First-principles data

crystal  case  functional  remark  result
reaction TaCp(CO)4(g) + 3 Al(CH3)3(g) → Al3Ta(s) + CpH(g) + 5/2 C2H4(g) + 4 CO(g) + 4 CH4(g)  -  rev-vdW-DF2  this method missed its lab check, putting depositions too far uphill  electronic reaction energy 2.63 eV; reaction free energy with each gas at 1 bar (200 °C) -1.56 eV; reaction free energy with each gas at 1 bar (300 °C) -2.39 eV; reaction free energy with each gas at 1 bar (400 °C) -3.19 eV
the aqueous oxidation of the Si-Ge bond of SiH2F-GeH3 (a cluster model of SiGe) by HO2⁻  3 further explicit waters, etchant at 1 mol/L, multistep oxidation  r2SCAN-D4/SMD//B3LYP-D4  this method missed its lab check; another path, with a much lower barrier, may be taken instead; ωB97M-V's barriers for Ge and SiGe are far above those from measured etch rates  Gibbs energy barrier at 25 °C (largest rise from the reactants or any minimum reached first) 23.0 kJ/mol; log10 of the Eyring rate per bond in s⁻¹ (25 °C, 1 mol/L of etchant) 8.8